DFT results

Within PET-OMat-S+D3(BJ) (machine-learned potential), HfGe2TiO8 [Pmm2] (+2% uniaxial strain along [010]) is found to have a cell volume per atom of 11.3 Å³ per atom.
Within GGA-PBEsol, MoRu [P-6m2] (-3.6% (0001) biaxial strain) is found to have a cell volume per atom of 13.6 Å³ per atom.